We ran ωB97M-V/SMD//B3LYP-D4 on the aqueous cleavage of the Ge-Si bond of GeH2(OH)-SiH3 (a cluster model of SiGe) by OH⁻ (3 further explicit waters, etchant at 1 mol/L, associative path) (remark: this method missed its lab check) and found that its Gibbs free energy of the reactant complex relative to the separated reactants at 25 °C is 17.4 kJ/mol, its free energy of TS1 (Ge–O formation with H transfer) relative to the isolated reactants at 25 °C is 39.5 kJ/mol, its Gibbs free energy of the first intermediate (adduct) relative to the separated reactants at 25 °C is 31.8 kJ/mol, its Gibbs energy at 25 °C of the second transition state, where the germanium–silicon bond breaks, referenced to infinitely separated reactants is 87.6 kJ/mol, its G_rel of intermediate 2 after bond scission and attachment of a new group to the center (25 °C, reference: separated reactants) is 72.2 kJ/mol and its Gibbs energy ΔG of transition state 3 (hydrogen transfer step) with respect to infinitely separated reactants at 25 °C is 85.5 kJ/mol. We ran harmonic transition-state theory on r2SCAN+rVV10//rev-vdW-DF2 on the reaction NH2N* → NH2* + N* on N/Ti-terminated TiN(100) (remark: the same calculation in rev-vdW-DF2 missed its lab check on barriers) and found that its log10 of the forward rate constant in s⁻¹ at 200 °C is 0.0, its log10 of the forward rate constant in s⁻¹ at 300 °C is 2.3, its log10 of the forward rate constant in s⁻¹ at 400 °C is 3.9 and its log10 of the reverse reaction rate per site in s⁻¹ at unit coverages and 300 °C is -2.6. When the aqueous [AsOCl(OH)]⁻ ion (trigonal pyramidal, spin multiplicity 1) is calculated with B3LYP-D4/C-PCM with no outer waters, the maximum harmonic vibrational wavenumber is 3726 1/cm. When the gas-phase dissociative ionization e⁻ + furan → C4H3O⁺ (SMILES [c]1ccoc1) + H + 2 e⁻ is calculated with B2GP-PLYP-D3(BJ)//ωB97X-D3(BJ) (remark: this method's mean absolute error is over its lab check's limit), the thermochemical threshold E_th(0 K) is 13.99 eV. When a free pair of neutral fluorine and niobium atoms (most stable electronic state found, E = 0 for the dissociated atoms) is calculated with scalar-relativistic LDA (remark: not checked against measurements), the interatomic potential at 0.5 Å is 748.1 eV, the interatomic potential at 0.6 Å is 419.7 eV, the interatomic potential at 0.7 Å is 233.0 eV, the interatomic potential at 0.8 Å is 130.6 eV, the interatomic potential at 0.9 Å is 74.50 eV and the interatomic potential at 1 Å is 42.67 eV. When the gas-phase dissociative ionization e⁻ + ZrCpH → ZrCp + H⁺ + 2 e⁻ is calculated with r2SCAN-D4//ωB97X-D3(BJ) (remark: not checked against measurements; a ground state's spin is unsure), the thermochemical threshold E_th(0 K) is 16.66 eV. We ran B2GP-PLYP-D3(BJ)//ωB97X-D3(BJ) on the gas-phase ion-pair formation e⁻ + SiMeCl2 → SiMeCl⁺ + Cl⁻ + e⁻ (remark: not checked against measurements) and found that its thermochemical threshold E_th(0 K) is 8.32 eV. When oxygen vacancy in amorphous In–Ga–O (In:Ga = 1:2) (sample #4, 180 atoms) is calculated with HSE06 (relaxed in HSE06) + transition-state theory with r2SCAN prefactors (remark: a learned potential made the glass; not checked against measurements; corrected for the glass's own relaxation), the trap-limited defect diffusivity at 100 °C as log10(D in cm²/s), E_F at the CBM, trapping in charge state 0 is -17.9, the trap-limited defect diffusivity at 200 °C as log10(D in cm²/s), E_F at the CBM, trapping in charge state 0 is -14.4, the trap-limited defect diffusivity at 300 °C as log10(D in cm²/s), E_F at the CBM, trapping in charge state 0 is -12.2 and the trap-limited defect diffusivity at 400 °C as log10(D in cm²/s), E_F at the CBM, trapping in charge state 0 is -10.6.